First-principles data

At the r²SCAN level, perrierite-type Sr4Ti5Si4O22 in C2/m (at 600 K) shows a lattice contribution to the thermal conductivity parallel to a of 2.1 W/m-K, a lattice thermal conductivity along the b axis of 3.4 W/m-K and a lattice thermal conductivity along the c axis of 2.1 W/m-K.

At the HSE06 with spin–orbit coupling level, CB electrons in cubic Ca3AsN shows a maximum S²σ/τ at 300 K of 5.4 ×10¹⁰ W/(m K² s), a maximum S²σ/τ at 600 K of 15 ×10¹⁰ W/(m K² s) and a maximum S²σ/τ at 900 K of 28 ×10¹⁰ W/(m K² s).

According to r²SCAN, Ge2 La1 O7 Sc1 in C2 (at 300 K) has a κL of 3.7 W/m-K, a κL (isotopically pure) of 3.8 W/m-K, a κ_lat (grain size 100 nm) of 2.8 W/m-K, a thermal diffusivity due to phonons of 1.7 mm²/s, an isochoric heat capacity Cv of 2.26 MJ/(m³ K) and a heat-capacity-weighted mean anharmonic linewidth relative to frequency (%) of 2.3.

At the HSE06 with spin–orbit coupling level, p-type carriers in F7 Pa1 Rb2 in C2/c (remark: The holes are so heavy that they may hop rather than move in bands, which the calculation assumes) shows a maximum S²σ/τ at 300 K of 3.2 ×10¹⁰ W/(m K² s), a maximum S²σ/τ at 600 K of 2.8 ×10¹⁰ W/(m K² s) and a maximum S²σ/τ at 900 K of 2.6 ×10¹⁰ W/(m K² s).

According to r²SCAN+rVV10 and r²SCAN, Ag1 Br2 Cs1 in Cmcm has a wavenumber ν̃ of the most intense IR line of 65 1/cm, an IIR of the strongest band of 70.5 km/mol, a total IR intensity of 206 km/mol and an ωLO,max of 159 1/cm.

According to r²SCAN, La1 N3 V1 in P1 (remark: signs depend on the cell's orientation) has a 23 component of the linear electro-optic tensor r of 0.88 pm/V, a 41 component of the linear electro-optic tensor r of 0.27 pm/V, a 52 component of the linear electro-optic tensor r of 0.26 pm/V, a 63 component of the linear electro-optic tensor r of -0.06 pm/V, a 21 component of the linear electro-optic tensor r of -0.06 pm/V and a 62 component of the linear electro-optic tensor r of 0.05 pm/V.

At the r²SCAN level, Cr1 Cu1 Hf1 S4 in Imma shows a Cu RMS displacement per axis at 298 K of 0.102 Å, a Cr RMS displacement per axis at 298 K of 0.078 Å, a Hf RMS displacement per axis at 298 K of 0.091 Å and a S RMS displacement per axis at 298 K of 0.082 Å.

At the r²SCAN+rVV10 and r²SCAN level, Cs1 Ho1 S2 in R-3m shows an electron Fröhlich coupling constant of 1.83, an electron polaron stabilization energy of 62 meV, an effective mass of the electron polaron of 0.68 m₀, a dimensionless Fröhlich hole–phonon coupling constant of 2.38, a hole-polaron binding energy Eb of 80 meV and a polaron-renormalized hole effective mass of 1.4 m₀.

According to r²SCAN, Nb3 S6 Sn1 in P6_3/mcm has a pressure coefficient of the highest-frequency mode of 4.1 cm-1/GPa, a γi of the highest-frequency mode of 0.63, a minimum Grüneisen coefficient of vibrational modes with wavenumbers of at least 50 cm-1 of 0.2 and a modulus of volume elasticity of 61 GPa.

At the r²SCAN+rVV10 level, I2 O1 Ta1 in C2/m shows a pressure coefficient of the highest-frequency mode of 18.9 cm-1/GPa, a γi of the highest-frequency mode of 1.23, a minimum Grüneisen coefficient of vibrational modes with wavenumbers of at least 50 cm-1 of -0.6 and a modulus of volume elasticity of 26 GPa.

At the r²SCAN level, 4H-aluminum nitride (at 600 K) shows a grain-interior phonon thermal conductivity parallel to a at 100 nm grain size of 58 W/m-K, an intragrain lattice thermal conductivity along b for a grain size of 100 nm of 58 W/m-K and a κL along c in a single 100 nm grain of 44 W/m-K.

According to r²SCAN+rVV10, γ′-gallium selenide in R-3m (at 300 K) has a median velocity of phonons carrying heat along the best-conducting direction of 1.8 km s⁻¹ and a median heat-carrier lifetime in the most thermally conductive direction of 46 ps.

At the HSE level, the O(1s) photoemission peak of TlBO2 (thallium metaborate) in P4_1 shows a binding energy EB (E_VBM = 0) of 528.20 eV.

According to r²SCAN with spin–orbit coupling, CB electrons in In1 Sb2 Se1 in C2/m (remark: The undoped crystal's own electrons and holes change the coefficient by 10 μV/K or more up to 10¹⁹ per cm³ at 300 K, up to 10²⁰ at 600 K and up to 10²⁰ at 900 K, and the second set's often at heavier doping and lower temperature too. Those values, of which some even have their sign reversed, hang on the overlap, and on giving electrons and holes the same relaxation time. r2SCAN can close a real gap. HSE06 gives these bands a gap of 0.17 eV) has a Seebeck coefficient at 600 K and a carrier concentration of 1e+18 cm⁻³ of 14 μV/K, a Seebeck coefficient at 600 K and a carrier concentration of 1e+19 cm⁻³ of -11 μV/K, a Seebeck coefficient at 600 K and a carrier concentration of 1e+20 cm⁻³ of -134 μV/K and a Seebeck coefficient at 600 K and a carrier concentration of 1e+21 cm⁻³ of -71 μV/K.

At the r²SCAN level, Ba3 O6 Y2 in I4/mmm shows a computed band gap Eg of 3.00 eV.

According to HSE06 with spin–orbit coupling, CB electrons in cubic barium calcium tungstate has a Seebeck coefficient at 900 K and a carrier concentration of 1e+18 cm⁻³ of -744 μV/K, a Seebeck coefficient at 900 K and a carrier concentration of 1e+19 cm⁻³ of -546 μV/K, a Seebeck coefficient at 900 K and a carrier concentration of 1e+20 cm⁻³ of -349 μV/K and a Seebeck coefficient at 900 K and a carrier concentration of 1e+21 cm⁻³ of -163 μV/K.

At the r²SCAN level, Tb2S3 in Pnma shows a high-frequency relative permittivity of 7.26, an ε_ion of 11.4, a real part of the refractive index of 2.69, a double refraction of 0.042, a reflectivity below the band gap of 0.210 and an electronic contribution to the polarizability of 17.6 Å³ per formula unit.

At the r²SCAN with spin–orbit coupling level, p-type carriers in Fe1 Pt1 Sb2 Ti2 in I-42d (remark: The undoped crystal's own electrons and holes change the coefficient by 10 μV/K or more up to 10¹⁹ per cm³ at 900 K, and the second set's often at heavier doping and lower temperature too. Those values hang on the gap, and on giving electrons and holes the same relaxation time. HSE06 gives these bands a gap of 1.55 eV) shows a Seebeck coefficient at 300 K and a carrier concentration of 1e+18 cm⁻³ of 668 μV/K, a Seebeck coefficient at 300 K and a carrier concentration of 1e+19 cm⁻³ of 472 μV/K, a Seebeck coefficient at 300 K and a carrier concentration of 1e+20 cm⁻³ of 285 μV/K and a Seebeck coefficient at 300 K and a carrier concentration of 1e+21 cm⁻³ of 132 μV/K.

According to HSE06 with spin–orbit coupling, cubic vacancy-ordered double perovskite rubidium hexaiodostannate has a thermoelectric power of the undoped crystal at 300 K with density-of-states scattering of -928 μV/K, a thermoelectric power of the undoped crystal at 600 K with density-of-states scattering of -486 μV/K and a thermoelectric power of the undoped crystal at 900 K with density-of-states scattering of -333 μV/K.

According to r²SCAN+rVV10, ordered GaSb0.75As0.25 in I-42m (at 600 K) has a κL of 9.7 W/m-K, a κL (isotopically pure) of 9.8 W/m-K, a κ_lat (grain size 100 nm) of 4.8 W/m-K, a thermal diffusivity due to phonons of 6.4 mm²/s, an isochoric heat capacity Cv of 1.52 MJ/(m³ K) and a heat-capacity-weighted mean anharmonic linewidth relative to frequency (%) of 1.3.

At the r²SCAN level, Ba5 F1 O12 V3 in P6_3/m (at 300 K) shows a frequency at 50% cumulative lattice thermal conductivity for 100 nm grains of 36 1/cm and a frequency at 90% cumulative lattice thermal conductivity for 100 nm grains of 150 1/cm.

According to r²SCAN with spin–orbit coupling, SmBi2O4Cl in P4/mmm has a 900 K intrinsic carrier concentration of 3.9e+15 per cm³.

At the HSE06 with spin–orbit coupling level, CB electrons in Ge3 Se1 Te2 in P3m1 shows a Seebeck coefficient at 900 K and a carrier concentration of 1e+18 cm⁻³ of -211 μV/K, a Seebeck coefficient at 900 K and a carrier concentration of 1e+19 cm⁻³ of -388 μV/K, a Seebeck coefficient at 900 K and a carrier concentration of 1e+20 cm⁻³ of -245 μV/K and a Seebeck coefficient at 900 K and a carrier concentration of 1e+21 cm⁻³ of -137 μV/K.

At the r²SCAN level, Ba2 Cu3 Er1 O6 in P4/mmm shows a mean Ba on-site force constant of 94 N/m, a mean Er on-site force constant of 168 N/m, a mean Cu on-site force constant of 227 N/m and a mean O on-site force constant of 151 N/m.